DFT results

Within PBE, Ta2RhCoAl4 (R-3m) (at 12 GPa) is found to have a calculated bandgap of 0.00 eV.